crystal & space group & case & functional & remark & result \\
\hline
body-centered cubic Al & - & P = 2 GPa & PET-MAD-S 1.6 (machine-learned potential) & - & C11 65.72 GPa; C12 107.2 GPa; C44 61.26 GPa \\
NbMnC & I-4m2 & - & PET-OMat-S (machine-learned potential) & without LO-TO splitting & maximum zone-center phonon frequency (no LO-TO splitting) 768 cm-1 \\
Mo$_{2}$S$_{2}$TeSe & P3m1, #156 & - & HSE06@PBE & - & calculated E$_{g}$^dir 1.493 eV \\
NiPd$_{2}$PtSi$_{2}$ & P$\bar{4}$m2, #115 & (100)-plane biaxial strain: +0.75% & PBE & - & density of states within about 0.2 eV of the Fermi energy 0.526 states/eV per atom \\